First-principles data

2H-AlN, complex of S substituting for N and C substituting for N, charge +1, spin 1/2, about Cs symmetry, nucleus: C with 4 Al at 1.94 to 2.03 Å, part of the defect and with the most spin by HSE06 hybrid DFT → isotropic ¹³C hyperfine coupling constant 29.8 MHz, dipolar part of the ¹³C hyperfine interaction, (A∥ − A_iso)/2 57.2 MHz, net spin within the atom's Voronoi cell 0.639 electrons, integrated s spin density inside the atomic PAW sphere 0.015 electrons, p-projected spin magnetization within the atom's PAW sphere 0.324 electrons
alpha-Al2O3, complex of Hf substituting for Al and C substituting for O, charge 0, spin 1/2, about C1 symmetry, nucleus: C with 3 Al at 1.91 to 2.01 Å and 1 Hf at 2.05 Å, part of the defect and with the most spin by HSE06 hybrid DFT → isotropic ¹³C hyperfine coupling constant 51.1 MHz, dipolar part of the ¹³C hyperfine interaction, (A∥ − A_iso)/2 64.7 MHz, net spin within the atom's Voronoi cell 0.738 electrons, integrated s spin density inside the atomic PAW sphere 0.020 electrons, p-projected spin magnetization within the atom's PAW sphere 0.368 electrons
4H-SiC, complex of a C vacancy defect and Sc substituting for Si, 4H polytype, charge 0, spin 1/2, on the hexagonal site of C and the quasi-cubic site of Si, about Cs symmetry, nucleus: C with 4 Si at 1.87 to 1.90 Å, 4.9 Å from the atom with the most spin, mean of 2 alike by r2SCAN on HSE06 geometries (remark: in a test radical the isotropic part was over 25% off the all-electron value) → isotropic ¹³C hyperfine coupling constant 22.3 MHz, dipolar part of the ¹³C hyperfine interaction, (A∥ − A_iso)/2 2.93 MHz
C [Fd-3m], Mo on C's site, charge 0, spin 1, about Td symmetry, nucleus: C with 4 C at 1.50 to 1.56 Å, 2.59 Å from the atom with the most spin, mean of 12 alike by r2SCAN on HSE06 geometries (remark: in a test radical the isotropic part was over 25% off the all-electron value) → isotropic ¹³C hyperfine coupling constant 23.2 MHz, dipolar part of the ¹³C hyperfine interaction, (A∥ − A_iso)/2 1.69 MHz
α-quartz SiO2 [P3221], C on Si's site next to interstitial K, charge 0, spin 1/2, about C1 symmetry, nucleus: C with 3 O at 1.31 to 1.38 Å and 1 K at 3.04 Å, part of the defect and with the most spin by PBEsol on HSE06 geometries → isotropic ¹³C hyperfine coupling constant 428 MHz, dipolar part of the ¹³C hyperfine interaction, (A∥ − A_iso)/2 63.4 MHz, net spin within the atom's Voronoi cell 0.624 electrons
HfO2 [Pca21], complex of an O vacancy defect and C substituting for O, charge +1, spin 1/2, on the O site with 4 Hf at a mean 2.18 Å and the O site with 4 Hf at a mean 2.18 Å, about C1 symmetry, nucleus: C with 4 Hf at 2.15 to 2.44 Å, part of the defect and with the most spin by r2SCAN on HSE06 geometries (remark: this charge is never the stable one; the electron may be partly the host's own; in a test radical the isotropic part was over 25% off the all-electron value) → isotropic ¹³C hyperfine coupling constant 93.4 MHz, dipolar part of the ¹³C hyperfine interaction, (A∥ − A_iso)/2 59.1 MHz